Relaxed structures from a DFT study of a Si vacancy near the interface of nitrided SiO2 on the polar faces of 4H-SiC

They can include metastable forms and reference structures, such as a clean host or a free molecule. Learned potentials proposed many of the starting structures, and made any amorphous part.

A periodic cell (C83H3N13O62Si121, charge +2), relaxed in r2SCAN:
282
Lattice="11.0972 0 0 -0.4268 11.089 0 -0.4669 -0.38 26.8402" pbc="T T T"
C 7.99 0.697 0.549
C 2.032 2.057 0.712
C 3.294 7.29 0.703
C 0.215 7.944 0.696
C 10.133 2.938 0.799
C 6.349 6.509 0.763
N 5.012 1.371 0.932
C 1.221 5.054 0.867
N 8.383 8.78 0.896
N 5.414 9.56 0.875
N 2.457 10.243 0.948
N 10.55 10.965 0.903
N 7.103 3.601 0.982
N 4.202 4.278 0.979
N 9.258 5.818 1.018
Si 9.735 1.131 1.305
Si 5.037 7.847 1.284
Si 2.001 8.546 1.339
Si 10.054 9.283 1.298
Si 7.112 10.002 1.254
Si 1.584 0.32 1.356
Si 6.688 1.895 1.355
Si 3.764 2.582 1.359
Si 0.769 3.327 1.424
Si 8.784 4.13 1.436
Si 5.85 4.77 1.438
Si 2.953 5.51 1.423
Si 8.058 7.07 1.408
Si 4.147 10.751 1.362
Si -0.15 6.244 1.47
C 9.693 1.125 3.22
C 5.005 7.763 3.207
C 2.002 8.489 3.241
C 10.136 9.23 3.22
C 7.14 10.019 3.193
C 1.587 0.37 3.255
C 6.719 1.847 3.251
C 3.721 2.582 3.263
C 0.753 3.326 3.298
C 8.842 4.08 3.31
C 5.865 4.818 3.311
C 2.891 5.555 3.299
C -0.109 6.278 3.327
C 7.991 7.048 3.289
C 4.152 10.723 3.256
Si 8.849 10.476 3.846
Si 6.288 0.129 3.877
Si 3.297 0.86 3.887
Si 0.309 1.596 3.882
Si 8.417 2.343 3.889
Si 5.435 3.078 3.897
Si 2.462 3.819 3.909
Si 10.558 4.553 3.926
Si 7.567 5.319 3.924
Si 4.593 6.052 3.903
Si 1.601 6.776 3.908
Si 9.702 7.529 3.908
Si 6.711 8.288 3.859
Si 3.721 8.995 3.862
Si 0.732 9.73 3.873
C 6.291 0.123 5.788
C 3.302 0.859 5.792
C 0.311 1.595 5.785
C 8.425 2.339 5.791
C 5.441 3.078 5.795
C 2.457 3.819 5.802
C 10.563 4.559 5.819
C 7.569 5.312 5.814
C 4.591 6.047 5.8
C 1.601 6.776 5.809
C 9.704 7.523 5.806
C 6.71 8.268 5.778
C 3.725 8.989 5.78
C 0.741 9.723 5.782
C 8.853 10.465 5.766
Si 1.593 0.358 6.389
Si 9.701 1.097 6.388
Si 6.72 1.846 6.407
Si 3.736 2.585 6.405
Si 0.748 3.32 6.407
Si 8.845 4.072 6.405
Si 5.862 4.807 6.415
Si 2.888 5.545 6.409
Si -0.111 6.295 6.417
Si 7.994 7.038 6.415
Si 5.01 7.768 6.407
Si 2.022 8.499 6.413
Si 10.135 9.241 6.412
Si 7.145 9.982 6.402
Si 4.156 10.715 6.401
C 1.595 0.347 8.283
C 9.701 1.09 8.281
C 6.721 1.847 8.309
C 3.738 2.583 8.299
C 0.749 3.317 8.308
C 8.842 4.077 8.291
C 5.859 4.8 8.317
C 2.889 5.537 8.303
C -0.108 6.301 8.32
C 8.003 7.032 8.325
C 5.013 7.756 8.311
C 2.029 8.494 8.331
C 10.146 9.239 8.331
C 7.148 9.975 8.312
C 4.157 10.711 8.312
Si -0.106 -0.119 8.921
Si 7.996 0.613 8.926
Si 5.012 1.354 8.923
Si 2.043 2.053 8.892
Si 10.104 2.823 8.865
Si 7.145 3.576 8.93
Si 4.156 4.302 8.945
Si 1.179 5.071 8.897
Si 9.287 5.792 8.933
Si 6.294 6.523 8.93
Si 3.309 7.253 8.936
Si 8.438 8.758 8.948
Si 5.438 9.476 8.932
Si 2.446 10.221 8.933
Si 0.332 8.014 8.975
C 10.09 2.82 10.727
C -0.111 -0.105 10.84
C 7.989 0.615 10.838
C 5.006 1.361 10.825
C 2.041 2.024 10.78
C 7.151 3.579 10.839
C 1.177 5.071 10.781
C 6.312 6.509 10.832
C 3.321 7.223 10.848
C 5.428 9.46 10.844
C 4.151 4.29 10.879
C 9.302 5.792 10.851
C 8.456 8.768 10.872
C 2.447 10.225 10.859
C 0.355 8.021 10.971
Si 0.733 3.296 11.165
Si 9.699 1.133 11.427
Si 6.704 1.857 11.44
Si 8.873 4.053 11.432
Si 8.014 7.03 11.435
Si 4.163 10.736 11.425
Si 1.571 0.333 11.495
Si 3.7 2.555 11.471
Si 5.874 4.793 11.477
Si 2.857 5.507 11.474
Si -0.092 6.258 11.493
Si 5.03 7.704 11.45
Si 2.126 8.497 11.527
Si 10.165 9.298 11.502
Si 7.131 9.981 11.451
C 0.721 3.252 12.904
C 9.686 1.163 13.34
C 6.657 1.854 13.319
C 8.01 7.058 13.303
C 7.095 9.983 13.35
C 4.112 10.685 13.311
C 3.635 2.504 13.404
C 8.885 4.036 13.368
C 5.892 4.792 13.402
C 2.84 5.448 13.447
C 4.966 7.671 13.373
C -0.13 6.239 13.463
C 10.223 9.402 13.477
C 1.458 0.163 13.638
Si 3.615 8.921 13.629
Si 0.286 1.784 13.946
Si 8.361 2.349 13.937
Si 2.195 3.624 13.924
Si -0.412 4.301 13.926
Si 7.648 5.319 13.93
Si 6.223 0.133 13.966
Si 5.394 3.08 14.018
Si 9.676 7.604 13.982
Si 6.677 8.243 13.973
Si 8.747 10.583 13.966
Si 3.274 0.754 14.082
Si 4.572 5.936 14.073
Si 1.499 6.357 14.243
C 0.298 10.019 14.216
C 0.696 3.253 15.242
O 3.135 8.893 15.172
O 7.903 5.432 15.55
H 6.652 8.224 15.453
N 0.507 9.518 15.526
O 8.361 2.184 15.572
O 8.527 10.739 15.6
N 6.268 0.393 15.709
O 3.615 0.882 15.684
O 4.545 5.677 15.71
N 9.381 7.79 15.663
N 5.331 3.081 15.774
N 1.559 6.831 15.876
Si 7.884 0.759 16.225
Si 1.93 8.55 16.152
Si 5.02 1.443 16.341
H 0.671 3.237 16.331
Si 8.903 6.326 16.444
Si 10.297 8.864 16.619
O 10.309 5.507 16.705
Si 5.009 4.494 16.762
Si 0.524 6.337 17.212
O 0.043 7.854 17.584
O 2.465 8.795 17.622
O 6.132 5.178 17.719
O 7.885 0.894 17.791
O 8.202 6.796 17.778
O 9.731 9.806 17.782
O 4.851 1.524 17.947
O 3.908 3.958 17.855
O 1.101 5.753 18.599
Si 6.855 6.357 18.562
O 5.958 7.693 18.686
O 0.267 0.719 18.813
Si 3.98 2.628 18.805
O 2.472 2.101 19.027
Si 2.418 8.994 19.242
Si 10.002 10.539 19.216
Si 7.6 0.413 19.308
O 6.014 10.365 19.317
O 2.083 10.556 19.428
Si 1.678 0.844 19.618
Si 5.501 8.864 19.716
O 8.989 -0.222 19.79
O 3.901 8.787 19.802
O 1.397 7.936 19.935
O 7.426 5.824 19.959
Si 0.658 6.475 20.041
O 7.41 1.773 20.143
O 10.121 6.283 20.108
O 4.651 2.839 20.241
O -0.371 9.849 20.522
Si 8.805 5.545 20.773
O 8.947 3.918 20.862
O 1.32 0.939 21.203
O 6.097 8.478 21.155
Si 7.938 2.735 21.355
O 1.205 5.793 21.39
Si 5.153 2.644 21.77
Si 0.181 10.691 21.835
O 6.573 3.416 21.922
O 7.528 10.446 22.126
O 5.464 1.098 22.167
O 8.58 6.154 22.234
O 8.674 1.836 22.483
Si 6.545 9.226 22.506
O 10.473 -0.031 22.779
O 4.005 3.141 22.769
O 1.267 9.935 22.768
Si 8.927 0.313 22.99
Si 1.304 5.834 23.008
O 5.278 9.834 23.292
O 7.318 8.181 23.416
O 1.844 4.402 23.488
Si 7.722 6.633 23.501
O 2.361 6.962 23.461
Si 5.264 0.273 23.551
O 6.394 5.723 23.673
O -0.094 6.147 23.739
O 3.694 0.282 23.84
Si 3.179 3.693 24.034
Si 2.033 10.389 24.138
O 8.566 0 24.551
O 4.606 7.346 24.727
O 6.108 0.901 24.804
O 4.179 4.717 24.787
Si 5.297 5.879 24.841
O 8.637 6.576 24.812
Si 3.009 7.565 24.805
O 2.594 9.104 24.917
O 1.494 0.15 25.107
O 2.626 2.574 25.064
Si 10.12 6.065 25.097
O -0.061 2.173 25.204
O 8.267 2.364 25.348
Si 7.582 0.871 25.515
O 9.963 4.482 25.457
Si 1.417 1.668 25.671
Si 9.727 2.92 25.817
O 2.522 6.742 26.126
O -0.283 7.144 26.129
O 6.139 5.852 26.215
H 0.792 4.682 26.616

A periodic cell (C83H3N13O62Si121, charge +2), relaxed in r2SCAN:
282
Lattice="11.0972 0 0 -0.4268 11.089 0 -0.4669 -0.38 26.8402" pbc="T T T"
C 7.981 0.702 0.548
C 2.026 2.06 0.711
C 3.286 7.291 0.695
C 0.208 7.95 0.687
C 10.127 2.941 0.794
C 6.342 6.516 0.757
N 5.004 1.378 0.928
C 1.214 5.06 0.863
N 8.373 8.787 0.891
N 5.405 9.567 0.87
N 2.45 10.251 0.944
N 10.542 10.972 0.899
N 7.093 3.608 0.975
N 4.193 4.285 0.976
N 9.249 5.826 1.012
Si 7.102 10.009 1.25
Si 9.726 1.137 1.301
Si 6.679 1.902 1.348
Si 5.028 7.854 1.275
Si 1.993 8.552 1.328
Si 10.045 9.29 1.288
Si 1.576 0.326 1.351
Si 3.756 2.589 1.355
Si 0.762 3.332 1.417
Si 8.775 4.136 1.425
Si 5.841 4.778 1.432
Si 2.944 5.516 1.42
Si 8.048 7.078 1.401
Si 4.139 10.759 1.356
Si -0.159 6.251 1.461
C 9.682 1.134 3.214
C 6.709 1.856 3.246
C 4.994 7.773 3.201
C 1.993 8.498 3.232
C 10.125 9.239 3.212
C 7.128 10.028 3.189
C 1.578 0.379 3.25
C 3.713 2.592 3.261
C 0.745 3.335 3.292
C 8.83 4.088 3.3
C 5.856 4.829 3.306
C 2.883 5.565 3.295
C -0.12 6.288 3.318
C 7.979 7.058 3.283
C 4.143 10.733 3.252
Si 8.836 10.487 3.838
Si 6.278 0.14 3.873
Si 3.288 0.87 3.881
Si 0.299 1.605 3.873
Si 8.406 2.353 3.882
Si 5.428 3.09 3.892
Si 2.454 3.83 3.903
Si 10.546 4.561 3.912
Si 7.557 5.33 3.917
Si 4.584 6.064 3.9
Si 1.591 6.786 3.898
Si 9.689 7.538 3.898
Si 6.699 8.298 3.857
Si 3.711 9.006 3.855
Si 0.721 9.739 3.862
C 6.279 0.137 5.787
C 3.293 0.873 5.788
C 0.3 1.608 5.777
C 8.412 2.351 5.786
C 5.437 3.094 5.79
C 2.449 3.836 5.798
C 10.547 4.569 5.8
C 7.559 5.325 5.809
C 4.581 6.064 5.799
C 1.587 6.789 5.799
C 9.687 7.535 5.794
C 6.695 8.282 5.779
C 3.712 9.004 5.775
C 0.726 9.735 5.772
C 8.835 10.479 5.757
Si 1.582 0.37 6.372
Si 9.688 1.11 6.378
Si 6.71 1.859 6.409
Si 3.734 2.603 6.391
Si 0.734 3.339 6.387
Si 8.833 4.083 6.399
Si 5.854 4.825 6.414
Si 2.877 5.566 6.407
Si -0.129 6.302 6.397
Si 7.979 7.051 6.414
Si 4.994 7.785 6.414
Si 2.009 8.511 6.401
Si 10.115 9.255 6.392
Si 7.13 9.996 6.404
Si 4.146 10.728 6.397
C 1.586 0.369 8.279
C 9.689 1.104 8.275
C 6.711 1.86 8.315
C 3.744 2.609 8.284
C 0.733 3.342 8.283
C 8.83 4.084 8.285
C 5.852 4.823 8.315
C 2.878 5.568 8.303
C -0.135 6.304 8.286
C 7.982 7.046 8.326
C 4.99 7.782 8.325
C 2.003 8.508 8.317
C 10.119 9.253 8.304
C 7.132 9.993 8.32
C 4.147 10.728 8.314
Si 2.042 2.106 8.829
Si -0.131 -0.115 8.884
Si 7.989 0.627 8.94
Si 5.003 1.369 8.933
Si 10.095 2.836 8.862
Si 7.132 3.592 8.934
Si 4.149 4.334 8.939
Si 1.164 5.098 8.881
Si 9.266 5.8 8.928
Si 6.27 6.549 8.944
Si 0.29 8.013 8.93
Si 2.444 10.224 8.902
Si 3.285 7.286 8.959
Si 8.418 8.77 8.95
Si 5.426 9.497 8.954
C 2.063 2.103 10.716
C 10.097 2.823 10.726
C -0.11 -0.118 10.838
C 4.997 1.368 10.843
C 7.139 3.593 10.84
C 1.166 5.101 10.756
C 9.267 5.789 10.843
C 6.265 6.552 10.85
C 0.276 7.993 10.848
C 8.006 0.63 10.855
C 4.148 4.337 10.86
C 3.26 7.292 10.895
C 8.439 8.779 10.875
C 5.418 9.495 10.874
C 2.429 10.217 10.868
Si 1.6 0.411 11.155
Si 0.73 3.339 11.151
Si 8.866 4.049 11.441
Si 7.983 7.037 11.438
Si 9.727 1.137 11.454
Si 6.712 1.869 11.452
Si 3.728 2.612 11.462
Si 5.867 4.824 11.482
Si 2.845 5.548 11.484
Si -0.127 6.253 11.482
Si 4.977 7.762 11.505
Si 1.935 8.494 11.502
Si 10.164 9.246 11.496
Si 7.135 9.998 11.481
Si 4.143 10.739 11.474
C 0.779 3.306 12.881
C 6.704 1.865 13.327
C 7.976 7.037 13.304
C 9.822 1.118 13.368
C 3.7 2.633 13.375
C 8.916 4.012 13.368
C 5.903 4.829 13.401
C 2.837 5.52 13.424
C 4.92 7.745 13.428
C 1.789 8.519 13.442
C 7.145 9.994 13.377
C 4.057 10.729 13.373
C -0.138 6.2 13.458
C 10.299 9.241 13.465
Si 0.481 1.837 13.945
Si 2.243 3.766 13.894
Si -0.364 4.336 13.91
Si 7.658 5.295 13.934
Si 6.247 0.157 13.982
Si 8.445 2.32 13.951
Si 5.447 3.124 14.017
Si 9.65 7.491 13.966
Si 6.678 8.257 13.997
Si 3.615 9.004 13.957
Si 8.875 10.52 14.018
Si 3.273 0.966 14.06
Si 4.558 5.97 14.075
Si 1.544 6.653 14.118
C 0.569 9.125 14.147
C 0.796 3.343 15.213
O 7.929 5.396 15.55
H 6.683 8.224 15.476
N 0.643 9.207 15.508
O 8.411 2.157 15.583
O 3.476 8.93 15.577
O 8.555 10.712 15.63
N 6.285 0.406 15.717
O 3.613 0.99 15.67
O 4.546 5.678 15.708
N 9.419 7.724 15.656
N 5.378 3.103 15.771
N 1.651 6.741 15.888
Si 7.914 0.739 16.233
Si 5.049 1.474 16.338
H 0.791 3.294 16.301
Si 2.125 8.384 16.264
Si 8.957 6.257 16.451
Si 10.378 8.735 16.649
O 10.354 5.41 16.678
Si 5.012 4.5 16.76
Si 0.586 6.226 17.198
O -0.007 7.68 17.649
O 6.131 5.174 17.723
O 7.889 0.878 17.8
O 3.912 3.94 17.846
O 8.245 6.729 17.783
O 2.366 8.684 17.785
O 9.881 9.776 17.751
O 4.882 1.526 17.944
O 1.146 5.674 18.618
Si 6.884 6.334 18.562
O 5.999 7.682 18.684
O 0.312 0.689 18.848
Si 4.004 2.619 18.807
O 2.517 2.052 19.061
Si 10.051 10.495 19.209
Si 7.621 0.363 19.309
O 6.008 10.34 19.331
Si 2.417 8.929 19.381
O 2.118 10.506 19.544
Si 1.715 0.809 19.669
Si 5.524 8.83 19.732
O 8.577 10.762 19.729
O 3.926 8.717 19.872
O 7.435 5.789 19.965
O 10.134 6.22 20.115
Si 0.671 6.39 20.053
O 1.397 7.862 20.057
O 7.461 1.709 20.173
O 4.687 2.849 20.236
O -0.353 9.823 20.542
Si 8.813 5.508 20.779
O 8.957 3.883 20.879
O 1.323 0.926 21.246
O 6.154 8.445 21.156
Si 7.96 2.695 21.375
O 1.202 5.68 21.4
Si 5.163 2.629 21.77
O 6.594 3.373 21.94
Si 0.19 10.664 21.856
O 7.549 10.435 22.129
O 5.446 1.076 22.157
O 8.585 6.135 22.235
O 8.705 1.814 22.514
Si 6.571 9.208 22.506
O 10.487 -0.071 22.81
O 4.01 3.134 22.763
O 1.28 9.903 22.782
Si 8.945 0.288 23.011
Si 1.304 5.79 23.011
O 5.291 9.814 23.275
O 2.356 6.933 23.448
O 7.337 8.171 23.432
Si 5.268 0.249 23.541
O 1.844 4.376 23.54
Si 7.729 6.619 23.499
O 6.398 5.713 23.668
O -0.093 6.128 23.737
O 3.704 0.248 23.856
Si 3.194 3.668 24.045
Si 2.037 10.364 24.151
O 8.572 -0.024 24.57
O 4.598 7.326 24.712
O 6.115 0.885 24.789
O 4.2 4.689 24.796
Si 5.301 5.867 24.834
O 8.636 6.555 24.815
Si 3 7.537 24.794
O 2.584 9.073 24.931
O 1.497 0.132 25.115
O 2.651 2.539 25.07
Si 10.123 6.054 25.094
O -0.055 2.163 25.202
O 8.27 2.353 25.343
Si 7.581 0.862 25.512
O 9.967 4.472 25.46
Si 1.422 1.655 25.669
Si 9.729 2.91 25.81
O 2.522 6.713 26.12
O -0.285 7.142 26.122
O 6.142 5.861 26.211
H 0.79 4.687 26.613

A periodic cell (C83H3N13O62Si121), relaxed in r2SCAN:
282
Lattice="11.0972 0 0 -0.4268 11.089 0 -0.4669 -0.38 26.8402" pbc="T T T"
C 7.987 0.705 0.543
C 2.026 2.062 0.718
C 3.286 7.288 0.693
C 0.208 7.951 0.683
C 10.13 2.942 0.797
C 6.34 6.517 0.755
N 5.005 1.381 0.923
C 1.216 5.061 0.865
N 8.375 8.79 0.886
N 5.405 9.569 0.865
N 2.45 10.254 0.944
N 10.544 10.974 0.898
N 7.094 3.612 0.971
N 4.193 4.288 0.974
N 9.25 5.827 1.006
Si 9.729 1.139 1.306
Si 6.682 1.905 1.347
Si 5.027 7.856 1.276
Si 1.994 8.554 1.327
Si 10.046 9.292 1.292
Si 7.104 10.012 1.25
Si 1.577 0.328 1.36
Si 3.757 2.591 1.36
Si 0.764 3.335 1.424
Si 8.777 4.139 1.427
Si 5.842 4.78 1.435
Si 2.945 5.518 1.427
Si 8.049 7.079 1.4
Si 4.139 10.761 1.358
Si -0.158 6.253 1.462
C 1.578 0.382 3.25
C 9.684 1.138 3.212
C 6.71 1.861 3.24
C 4.994 7.777 3.196
C 1.993 8.501 3.227
C 10.126 9.243 3.208
C 7.129 10.033 3.183
C 4.143 10.738 3.248
C 3.713 2.595 3.259
C 0.746 3.338 3.292
C 8.831 4.092 3.296
C 5.856 4.832 3.302
C 2.883 5.567 3.295
C -0.119 6.292 3.315
C 7.98 7.061 3.276
Si 8.837 10.491 3.841
Si 6.277 0.145 3.874
Si 3.288 0.874 3.888
Si 0.3 1.609 3.881
Si 8.407 2.358 3.886
Si 5.427 3.094 3.896
Si 2.454 3.833 3.91
Si 10.547 4.566 3.918
Si 7.557 5.333 3.918
Si 4.584 6.068 3.903
Si 1.591 6.79 3.904
Si 9.69 7.542 3.9
Si 6.7 8.302 3.855
Si 3.711 9.01 3.859
Si 0.723 9.742 3.869
C 8.836 10.486 5.75
C 6.276 0.145 5.778
C 3.292 0.879 5.784
C 0.3 1.613 5.775
C 8.411 2.358 5.781
C 5.434 3.1 5.787
C 2.448 3.839 5.796
C 10.548 4.575 5.798
C 7.557 5.33 5.8
C 4.581 6.07 5.793
C 1.588 6.796 5.796
C 9.689 7.542 5.788
C 6.696 8.289 5.767
C 3.713 9.01 5.77
C 0.728 9.741 5.768
Si 1.583 0.376 6.39
Si 9.689 1.117 6.386
Si 6.707 1.866 6.413
Si 3.73 2.607 6.406
Si 0.735 3.342 6.401
Si 8.833 4.091 6.403
Si 5.853 4.831 6.419
Si 2.876 5.569 6.411
Si -0.128 6.309 6.404
Si 7.979 7.055 6.412
Si 4.997 7.791 6.413
Si 2.009 8.519 6.414
Si 10.118 9.264 6.401
Si 7.129 10.006 6.399
Si 4.143 10.735 6.408
C 1.586 0.374 8.272
C 9.688 1.115 8.266
C 6.706 1.871 8.307
C 3.737 2.613 8.286
C 0.734 3.348 8.283
C 8.827 4.098 8.279
C 5.849 4.832 8.312
C 2.879 5.569 8.294
C -0.132 6.315 8.284
C 7.983 7.051 8.307
C 4.997 7.787 8.31
C 2.009 8.519 8.315
C 10.12 9.268 8.295
C 7.127 10.005 8.296
C 4.141 10.735 8.309
Si -0.119 -0.094 8.918
Si 7.987 0.639 8.931
Si 4.997 1.374 8.94
Si 2.036 2.093 8.872
Si 10.092 2.848 8.863
Si 7.131 3.602 8.937
Si 4.147 4.336 8.948
Si 1.165 5.104 8.889
Si 9.269 5.814 8.933
Si 6.276 6.556 8.948
Si 3.293 7.288 8.947
Si 0.293 8.028 8.939
Si 8.411 8.78 8.926
Si 5.423 9.505 8.948
Si 2.432 10.244 8.947
C 2.046 2.091 10.728
C 10.085 2.849 10.716
C -0.114 -0.08 10.817
C 7.988 0.647 10.832
C 4.989 1.374 10.841
C 7.138 3.609 10.835
C 1.167 5.12 10.757
C 9.275 5.814 10.839
C 6.282 6.558 10.849
C 0.28 8.024 10.846
C 8.409 8.789 10.816
C 4.15 4.339 10.862
C 3.293 7.275 10.86
C 5.418 9.498 10.855
C 2.423 10.238 10.865
Si 0.731 3.341 11.148
Si 9.708 1.156 11.434
Si 6.699 1.884 11.447
Si 8.866 4.078 11.446
Si 1.579 0.405 11.475
Si 3.7 2.611 11.465
Si 5.869 4.835 11.49
Si 2.848 5.552 11.501
Si -0.119 6.289 11.5
Si 8.001 7.066 11.451
Si 4.995 7.766 11.508
Si 1.974 8.507 11.469
Si 10.128 9.297 11.451
Si 7.13 10.013 11.462
Si 4.138 10.733 11.475
C 0.735 3.375 12.876
C 9.723 1.204 13.337
C 6.682 1.898 13.317
C 8.02 7.082 13.317
C 2.111 8.306 13.31
C 9.993 9.296 13.295
C 1.625 0.653 13.352
C 3.688 2.628 13.377
C 8.899 4.068 13.367
C 5.912 4.848 13.405
C 2.837 5.513 13.442
C 4.985 7.735 13.432
C 7.131 10.029 13.35
C 4.14 10.719 13.373
C -0.126 6.258 13.456
Si 0.329 1.869 13.914
Si 8.399 2.38 13.941
Si 2.21 3.744 13.907
Si -0.386 4.405 13.925
Si 7.67 5.355 13.944
Si 6.267 0.176 13.965
Si 3.334 0.884 14.035
Si 5.43 3.143 14.006
Si 9.726 7.612 14.013
Si 6.727 8.288 13.994
Si 3.693 9.004 13.998
Si 8.854 10.592 13.978
Si 4.561 5.979 14.08
Si 1.541 6.726 14.161
C 0.728 3.31 15.199
H 6.73 8.286 15.474
O 3.643 0.985 15.649
O 8.388 2.208 15.579
O 7.955 5.477 15.553
O 3.5 8.926 15.601
O 8.57 10.764 15.6
N 6.313 0.42 15.703
O 4.552 5.683 15.714
N 9.557 7.782 15.712
N 5.38 3.112 15.761
N 1.613 6.786 15.907
N 0.799 9.452 16.111
Si 7.935 0.767 16.218
Si 5.069 1.473 16.309
H 0.71 3.269 16.287
Si 2.127 8.467 16.38
Si 9.014 6.325 16.454
O 10.359 5.393 16.685
Si 5.006 4.497 16.755
Si -0.548 8.75 16.815
Si 0.602 6.207 17.222
O 6.116 5.162 17.737
O 7.922 0.872 17.795
O 3.901 3.913 17.832
O 8.229 6.748 17.772
O -0.059 7.554 17.849
O 4.936 1.522 17.923
O 2.707 8.238 17.876
O 9.691 9.6 17.916
Si 6.88 6.339 18.542
O 1.165 5.57 18.632
O 5.962 7.665 18.706
O 0.285 0.587 18.83
Si 3.987 2.57 18.756
O 2.525 1.918 18.931
Si 7.624 0.386 19.301
O 2.079 10.335 19.316
O 6.044 10.327 19.341
Si 9.995 10.431 19.255
Si 2.508 8.773 19.37
Si 1.743 0.657 19.534
O 9.014 -0.196 19.841
Si 5.552 8.823 19.766
O 7.432 5.794 19.953
Si 0.686 6.332 20.03
O 10.145 6.177 20.146
O 1.456 7.781 20.124
O 3.97 8.768 20.064
O 7.375 1.734 20.154
O 4.592 2.804 20.227
O -0.392 9.771 20.598
Si 8.801 5.504 20.77
O 8.909 3.876 20.891
O 1.476 0.795 21.145
O 6.274 8.429 21.153
Si 7.891 2.701 21.359
O 1.192 5.604 21.401
Si 5.101 2.61 21.745
Si 0.222 10.653 21.834
O 6.518 3.379 21.918
O 5.411 1.066 22.154
O 8.566 6.133 22.233
O 7.622 10.403 22.188
O 8.619 1.828 22.518
Si 6.621 9.191 22.517
O 10.549 0.089 22.767
O 3.956 3.115 22.754
O 1.251 9.881 22.825
Si 8.988 0.328 23.009
Si 1.286 5.768 22.998
O 5.311 9.799 23.238
O 2.345 6.908 23.441
Si 5.276 0.223 23.529
Si 7.723 6.598 23.506
O 7.326 8.151 23.49
O 1.813 4.369 23.591
O 6.392 5.689 23.67
O -0.105 6.133 23.729
O 3.72 0.203 23.89
Si 3.174 3.654 24.049
Si 2.032 10.34 24.173
O 8.65 0.015 24.583
O 4.584 7.306 24.698
O 6.149 0.853 24.765
O 4.198 4.666 24.79
Si 5.292 5.85 24.83
O 8.628 6.515 24.824
Si 2.986 7.508 24.788
O 2.565 9.04 24.951
O 1.504 0.118 25.142
O 2.652 2.518 25.077
Si 10.126 6.048 25.091
O -0.055 2.149 25.209
O 8.266 2.372 25.35
Si 7.607 0.863 25.505
O 9.995 4.465 25.462
Si 1.421 1.643 25.682
Si 9.735 2.909 25.816
O 2.524 6.683 26.12
O -0.288 7.146 26.115
O 6.13 5.857 26.208
H 0.796 4.687 26.615
